Simulation summary

compound; system; method; remark; oxygen-17 quadrupolar coupling C_Q [MHz]
InGaZnO4 in the amorphous state; "O atom (bonded to 1 In and 3 Zn; 2.86 Å from the defect) at an O vacancy (charge +2; the missing O was bonded to 1 Ga and 2 Zn; nearest metals Zn at 1.9 Å, Ga at 2.1 Å, Zn at 2.6 Å, Zn at 2.8 Å and Zn at 3.3 Å)"; LAK on r²SCAN geometries; "such values missed their lab check; a learned potential made the glass; the sign means little, as η is near 1"; 1.79